Simulation summary

Formula; Space group; Case; Method; Formation energy [eV/atom]
AuLuOsSc; P4/nmm, tetragonal; -; r²SCAN; -0.60
Al(C2N3)(CN2); Pmma; -; r²SCAN+rVV10; -0.10
Ba2CoGe4Ni4; C2/m, monoclinic; -; r²SCAN; -0.43
CS5SrZr3; C2/m, monoclinic; -; r²SCAN; -1.75
Nb2OTe2; C2/m, monoclinic; -; r²SCAN+rVV10; -1.14
In6Nb3Si; P-421m, tetragonal; -; r²SCAN; -0.13
LiVCo2; Fm-3m; -; PBEsol; -0.03
FeScGaIrO6; P31m; -; r²SCAN; -2.02
Ba3InSb4Sc; Pmn21, orthorhombic; -; r²SCAN; -1.07
Ba2La3Nb2O15Ti2; P-3c1, trigonal; -; r²SCAN; -3.43
B2GeNiO6; R-3, rhombohedral; -; r²SCAN+U; -2.17
CaNaTe3Y; P3m1, trigonal; -; r²SCAN; -1.65
CO2Ti4; Pmmm, orthorhombic; no spin; r²SCAN+rVV10; -1.96
BiCd2K3O6; C2/m, monoclinic; -; r²SCAN+rVV10; -1.49
Ir2PtRuW; P21/m, monoclinic; -; r²SCAN; -0.21
Pt9Si; P4/nmm, tetragonal; -; r²SCAN; -0.23